DFT results

[DFT-r2SCAN] amorphous 2:1:2 indium-gallium-zinc oxide, 28 Zn atoms, defect-free, quenched sample 6 (remark: such values missed their lab check; a learned potential made the glass): mean size of the quadrupole coupling C_Q of ⁶⁷Zn (over all) = 19.0 MHz, mean size of the quadrupole coupling C_Q of ⁶⁷Zn (over the 23 bonded to 4 O) = 18.2 MHz, mean size of the quadrupole coupling C_Q of ⁶⁷Zn (over the 5 bonded to 5 O) = 22.8 MHz
[DFT-r2SCAN] amorphous Ga-Zn-O with Ga:Zn = 2:1, 24 Zn atoms, defect-free, quenched sample 4 (remark: such values missed their lab check; a learned potential made the glass): mean size of the quadrupole coupling C_Q of ⁶⁷Zn (over all) = 19.7 MHz, mean size of the quadrupole coupling C_Q of ⁶⁷Zn (over the 23 bonded to 4 O) = 18.6 MHz
[DFT-r2SCAN] amorphous 2:3:1 indium-gallium-zinc oxide, 12 Zn atoms, defect-free, quenched sample 7 (remark: such values missed their lab check; a learned potential made the glass): mean size of the quadrupole coupling C_Q of ⁶⁷Zn (over all) = 19.2 MHz, mean size of the quadrupole coupling C_Q of ⁶⁷Zn (over the 7 bonded to 4 O) = 18.1 MHz, mean size of the quadrupole coupling C_Q of ⁶⁷Zn (over the 5 bonded to 5 O) = 20.8 MHz
[DFT-r2SCAN] amorphous 5:1:6 indium-gallium-zinc oxide, 36 Zn atoms, defect-free, quenched sample 5 (remark: such values missed their lab check; a learned potential made the glass): mean size of the quadrupole coupling C_Q of ⁶⁷Zn (over all) = 21.8 MHz, mean size of the quadrupole coupling C_Q of ⁶⁷Zn (over the 3 bonded to 3 O) = 53.0 MHz, mean size of the quadrupole coupling C_Q of ⁶⁷Zn (over the 22 bonded to 4 O) = 20.1 MHz, mean size of the quadrupole coupling C_Q of ⁶⁷Zn (over the 11 bonded to 5 O) = 16.8 MHz
[HSE06 on r²SCAN geometries] amorphous In-Zn oxide (In:Zn = 1:2), 48 Zn atoms, defect-free, quenched sample 5 (remark: such values missed their lab check; a learned potential made the glass): mean size of the quadrupole coupling C_Q of ⁶⁷Zn (over all) = 19.8 MHz, mean size of the quadrupole coupling C_Q of ⁶⁷Zn (over the 42 bonded to 4 O) = 20.1 MHz, mean size of the quadrupole coupling C_Q of ⁶⁷Zn (over the 6 bonded to 5 O) = 18.1 MHz